{"formula": "CaAgZnSi2", "sg": "I-4m2, no. 119", "xc": "r²SCAN", "formation energy [eV/atom]": -0.34}
{"formula": "C8H20N4P2S2", "sg": "P21/c, no. 14", "xc": "r2SCAN+rVV10", "formation energy [eV/atom]": -0.15}
{"formula": "Rb4TlNp3Se8", "sg": "R-3m, no. 166", "xc": "r2SCAN+rVV10", "formation energy [eV/atom]": -1.54}
{"formula": "C9H7NS", "sg": "P212121, no. 19", "xc": "r2SCAN+rVV10", "formation energy [eV/atom]": 0.04}
{"formula": "KCdIn6", "sg": "P4/mmm, no. 123", "xc": "r²SCAN", "formation energy [eV/atom]": -0.16}
{"formula": "Sc2Cr3Si4", "sg": "P21/c", "xc": "r²SCAN", "formation energy [eV/atom]": -0.53}
{"formula": "Ni6SnS2", "sg": "I4mm", "xc": "r²SCAN", "formation energy [eV/atom]": -0.26}
{"formula": "YPt6Cu", "sg": "P4/mmm, no. 123", "xc": "r²SCAN", "formation energy [eV/atom]": -0.57}
{"formula": "Y3Ni8In", "sg": "R3m, no. 160", "xc": "r²SCAN", "formation energy [eV/atom]": -0.36}
{"formula": "C26H20N4O18Tb2", "sg": "P-1", "xc": "r2SCAN+rVV10", "formation energy [eV/atom]": -0.67}
{"formula": "LaNiAs", "sg": "P-6m2, no. 187", "xc": "r²SCAN", "formation energy [eV/atom]": -1.16}
{"formula": "MgFeSn2", "sg": "Cmcm", "xc": "r²SCAN", "formation energy [eV/atom]": 0.11}